Simulation summary

CHOH adsorbed on the Mo(110) surface precovered with 5.3 × 10^14 Br atoms/cm², 1.12 nm² cell | rev-vdW-DF2 (remark: the layer rearranges into a higher form than its reference, and a lower one may exist; an adsorbed state may be short-lived) | shortest bond from adsorbate C to surface Mo: 2.19 Å | shortest bond from adsorbate H to surface Mo: 1.85 Å | C-H bond length within the adsorbate: 1.21 Å | C-O bond length within the adsorbate: 1.39 Å | O-H bond length within the adsorbate: 0.98 Å